Calculated properties

| Crystal | Space group | Case | Method | Remark | Result |
|---|---|---|---|---|---|
| CH$_3$N(C)CH on the (0001) surface of cobalt | - | - | rev-vdW-DF2 | this method missed its lab check | formation energy (against CH4(g), NH3(g) and H2(g)) 3.90 eV |
| adsorbed H atom on (CH$_3$)$_3$CN-precovered Mo(110), (CH$_3$)$_3$CN precoverage 1.7 × 10¹⁴ cm⁻² | - | slab cell with a surface area of 1.75 nm² | optB88-vdW//rev-vdW-DF2 | the same calculation in rev-vdW-DF2 missed its lab check on clean surfaces | formation energy (against H2(g)) -0.73 eV |
| gaseous GeCl3(OSiH3) | - | name: trichloro(siloxy)germane | ωB97M-V//ωB97X-D3(BJ) | - | O 2p share of the orbital emptied by vertical ionization 47 %; H 1s share of the orbital emptied by vertical ionization 31 %; Cl 3p share of the orbital emptied by vertical ionization 12 %; Si 3p share of the orbital emptied by vertical ionization 8 %; root-mean-square radius of the orbital emptied by vertical ionization 2.0 Å |
| baddeleyite-type HfO$_2$ | - | phosphorus substituting for oxygen, charge 0, spin 1/2, on the O site with 3 Hf at a mean 2.08 Å, about C1 symmetry, nucleus: O with 3 Hf at 2.02 to 2.25 Å, 2.63 Å from the atom with the most spin | PBEsol on HSE06 geometries | this charge is never the stable one | isotropic ¹⁷O hyperfine coupling a -12.6 MHz; axial ¹⁷O hyperfine coupling b (A∥ = a + 2b) -10.6 MHz; quadrupole coupling eQVzz/h of ¹⁷O 0.39 MHz; net spin on the atom (in its Voronoi cell) 0.070 electrons |
| Hf-O bond breaking by F⁻(aq) in HfO$_2$ modeled as a Hf(OH)$_3$-OHf(OH)$_3$ cluster | - | 1 further explicit water, etchant at 1 mol/L, a path on which the metal first binds the new group | ωB97M-V/SMD//B3LYP-D4 | this method missed its lab check; includes the metal's uptake of water; the metal may hold too few waters; with so few waters the separated reactants lie too high, so the etchant seems too reactive; forms with a further bridge, which can be much lower, were left out | Gibbs energy of the reactant complex relative to the separated reactants (25 °C) -37.4 kJ/mol; Gibbs energy of the first transition state relative to the separated reactants (Hf-F forms, 25 °C) -33.5 kJ/mol; Gibbs energy of the first intermediate relative to the separated reactants (with the bond whole and a new group other than water on the metal, 25 °C) -105.7 kJ/mol; Gibbs energy of the second transition state relative to the separated reactants (H transfer, 25 °C) -47.4 kJ/mol; Gibbs energy of the second intermediate relative to the separated reactants (with the bond whole and a new group other than water on the metal, 25 °C) -107.7 kJ/mol; Gibbs energy of the third transition state relative to the separated reactants (Hf-O breaks, 25 °C) -43.5 kJ/mol |
| gas-phase dissociative ionization e⁻ + SiMe2F(NHSiMe3) → SiMe2F⁺ + NHSiMe3 + 2 e⁻ | - | - | PBE0-D3(BJ)//ωB97X-D3(BJ) | not checked against measurements | thermochemical threshold energy at 0 K 11.75 eV |
| Ir | Fm-3m | interstitial H, another low site, H next to 4 Ir, 1.67 Å from the nearest ideal Ir site | r2SCAN meta-GGA | rough, from a coarse k-mesh | relaxation volume 3.8 Å³ |
| a-GaZnO (Ga:Zn = 1:1) | - | O atom (bonded to 2 Ga and 1 Zn at 1.83 to 2.00 Å) (the higher in coupling of 2 such), sample 1, generated by quenching, no defect introduced | LAK on r2SCAN geometries | such values missed their lab check; a learned potential made the glass | quadrupole coupling C_Q of ¹⁷O 5.47 MHz |